Calculated properties

When an isolated pair of neutral S and Pt atoms (lowest electronic state found, spin-unrestricted) is calculated with scalar-relativistic r2SCAN, the spin-squared expectation value ⟨S²⟩ at 0.7 Å is 0.00, the spin-squared expectation value ⟨S²⟩ at 0.8 Å is 0.00, the spin-squared expectation value ⟨S²⟩ at 0.9 Å is 2.01, the spin-squared expectation value ⟨S²⟩ at 1 Å is 2.01, the spin-squared expectation value ⟨S²⟩ at 1.1 Å is 2.01 and the spin-squared expectation value ⟨S²⟩ at 1.2 Å is 2.01.

We ran scalar-relativistic r2SCAN on a two-atom system of uncharged Li and Re in free space (spin-polarized (unrestricted), lowest state found) and found that its spin-squared expectation value ⟨S²⟩ at 0.125 Å is 2.00, its spin-squared expectation value ⟨S²⟩ at 0.15 Å is 2.00, its spin-squared expectation value ⟨S²⟩ at 0.2 Å is 2.00, its spin-squared expectation value ⟨S²⟩ at 0.25 Å is 2.00, its spin-squared expectation value ⟨S²⟩ at 0.3 Å is 1.00 and its spin-squared expectation value ⟨S²⟩ at 0.35 Å is 1.00.

When an isolated pair of neutral N and Ag atoms (lowest electronic state found, spin-unrestricted) is calculated with scalar-relativistic r2SCAN, the spin-squared expectation value ⟨S²⟩ at 1 Å is 2.00, the spin-squared expectation value ⟨S²⟩ at 1.1 Å is 2.00, the spin-squared expectation value ⟨S²⟩ at 1.2 Å is 2.01, the spin-squared expectation value ⟨S²⟩ at 1.3 Å is 2.01, the spin-squared expectation value ⟨S²⟩ at 1.4 Å is 2.01 and the spin-squared expectation value ⟨S²⟩ at 1.5 Å is 2.01.

We ran scalar-relativistic r2SCAN on a two-atom system of uncharged Zn and Sr in free space (spin-polarized (unrestricted), lowest state found) and found that its spin-squared expectation value ⟨S²⟩ at 3.25 Å is 0.00 and its spin-squared expectation value ⟨S²⟩ at 3.5 Å is 0.00.

When a two-atom system of uncharged Li and Ru in free space (spin-polarized (unrestricted), lowest state found) is calculated with scalar-relativistic r2SCAN, the spin-squared expectation value ⟨S²⟩ at 1.4 Å is 1.27, the spin-squared expectation value ⟨S²⟩ at 1.5 Å is 3.75, the spin-squared expectation value ⟨S²⟩ at 1.6 Å is 3.75, the spin-squared expectation value ⟨S²⟩ at 1.8 Å is 3.80 and the spin-squared expectation value ⟨S²⟩ at 2 Å is 3.81.

When a two-atom system of uncharged C and Rh in free space (spin-polarized (unrestricted), lowest state found) is calculated with scalar-relativistic r2SCAN, the spin-squared expectation value ⟨S²⟩ at 1 Å is 0.75, the spin-squared expectation value ⟨S²⟩ at 1.1 Å is 0.75, the spin-squared expectation value ⟨S²⟩ at 1.2 Å is 0.75, the spin-squared expectation value ⟨S²⟩ at 1.3 Å is 0.75 and the spin-squared expectation value ⟨S²⟩ at 1.4 Å is 0.75.

We ran scalar-relativistic r2SCAN on a two-atom system of uncharged N and Ne in free space (spin-polarized (unrestricted), lowest state found) and found that its spin-squared expectation value ⟨S²⟩ at 2.2 Å is 3.75, its spin-squared expectation value ⟨S²⟩ at 2.4 Å is 3.75 and its spin-squared expectation value ⟨S²⟩ at 2.6 Å is 3.75.

We ran scalar-relativistic r2SCAN on a two-atom system of uncharged Ni and W in free space (spin-polarized (unrestricted), lowest state found) and found that its spin-squared expectation value ⟨S²⟩ at 0.8 Å is 6.02, its spin-squared expectation value ⟨S²⟩ at 0.9 Å is 6.02, its spin-squared expectation value ⟨S²⟩ at 1 Å is 6.03, its spin-squared expectation value ⟨S²⟩ at 1.1 Å is 6.06, its spin-squared expectation value ⟨S²⟩ at 1.2 Å is 6.08 and its spin-squared expectation value ⟨S²⟩ at 1.3 Å is 6.06.

When a two-atom system of uncharged Br and Kr in free space (spin-polarized (unrestricted), lowest state found) is calculated with scalar-relativistic r2SCAN, the spin-squared expectation value ⟨S²⟩ at 0.7 Å is 0.75, the spin-squared expectation value ⟨S²⟩ at 0.8 Å is 0.75, the spin-squared expectation value ⟨S²⟩ at 0.9 Å is 0.75, the spin-squared expectation value ⟨S²⟩ at 1 Å is 0.75, the spin-squared expectation value ⟨S²⟩ at 1.1 Å is 0.75 and the spin-squared expectation value ⟨S²⟩ at 1.2 Å is 0.75.

When a two-atom system of uncharged Cs and Lu in free space (spin-polarized (unrestricted), lowest state found) is calculated with scalar-relativistic r2SCAN, the spin-squared expectation value ⟨S²⟩ at 0.4 Å is 2.01, the spin-squared expectation value ⟨S²⟩ at 0.45 Å is 1.00, the spin-squared expectation value ⟨S²⟩ at 0.5 Å is 1.00, the spin-squared expectation value ⟨S²⟩ at 0.6 Å is 2.00, the spin-squared expectation value ⟨S²⟩ at 0.7 Å is 0.00 and the spin-squared expectation value ⟨S²⟩ at 0.8 Å is 0.00.

When a two-atom system of uncharged Na and Ir in free space (spin-polarized (unrestricted), lowest state found) is calculated with scalar-relativistic r2SCAN, the spin-squared expectation value ⟨S²⟩ at 0.6 Å is 0.00, the spin-squared expectation value ⟨S²⟩ at 0.7 Å is 1.98, the spin-squared expectation value ⟨S²⟩ at 0.8 Å is 1.92, the spin-squared expectation value ⟨S²⟩ at 0.9 Å is 0.69, the spin-squared expectation value ⟨S²⟩ at 1 Å is 0.00 and the spin-squared expectation value ⟨S²⟩ at 1.1 Å is 0.00.

We ran scalar-relativistic r2SCAN on a two-atom system of uncharged Pd and Os in free space (spin-polarized (unrestricted), lowest state found) and found that its spin-squared expectation value ⟨S²⟩ at 1.5 Å is 2.01, its spin-squared expectation value ⟨S²⟩ at 1.6 Å is 6.02, its spin-squared expectation value ⟨S²⟩ at 1.8 Å is 6.03, its spin-squared expectation value ⟨S²⟩ at 2 Å is 6.04 and its spin-squared expectation value ⟨S²⟩ at 2.2 Å is 6.08.

We ran scalar-relativistic r2SCAN on a two-atom system of uncharged Sr and Mo in free space (spin-polarized (unrestricted), lowest state found) and found that its spin-squared expectation value ⟨S²⟩ at 1.4 Å is 1.00, its spin-squared expectation value ⟨S²⟩ at 1.5 Å is 1.00, its spin-squared expectation value ⟨S²⟩ at 1.6 Å is 1.00, its spin-squared expectation value ⟨S²⟩ at 1.8 Å is 1.01, its spin-squared expectation value ⟨S²⟩ at 2 Å is 2.19 and its spin-squared expectation value ⟨S²⟩ at 2.2 Å is 6.32.

We ran scalar-relativistic r2SCAN on a two-atom system of uncharged Cl and Br in free space (spin-polarized (unrestricted), lowest state found) and found that its spin-squared expectation value ⟨S²⟩ at 1.1 Å is 0.00, its spin-squared expectation value ⟨S²⟩ at 1.2 Å is 0.00, its spin-squared expectation value ⟨S²⟩ at 1.3 Å is 0.00, its spin-squared expectation value ⟨S²⟩ at 1.4 Å is 0.00, its spin-squared expectation value ⟨S²⟩ at 1.5 Å is 0.00 and its spin-squared expectation value ⟨S²⟩ at 1.6 Å is 0.00.

When a two-atom system of uncharged Ar and I in free space (spin-polarized (unrestricted), lowest state found) is calculated with scalar-relativistic r2SCAN, the spin-squared expectation value ⟨S²⟩ at 3.25 Å is 0.76 and the spin-squared expectation value ⟨S²⟩ at 3.5 Å is 0.75.

When a two-atom system of uncharged Kr and Tc in free space (spin-polarized (unrestricted), lowest state found) is calculated with scalar-relativistic r2SCAN, the spin-squared expectation value ⟨S²⟩ at 2.2 Å is 8.77, the spin-squared expectation value ⟨S²⟩ at 2.4 Å is 8.77, the spin-squared expectation value ⟨S²⟩ at 2.6 Å is 8.77, the spin-squared expectation value ⟨S²⟩ at 2.8 Å is 8.76 and the spin-squared expectation value ⟨S²⟩ at 3 Å is 8.76.